formula  functional  work function [eV]
bare Cu(100)  RPBE on r2SCAN+rVV10 geometries  4.37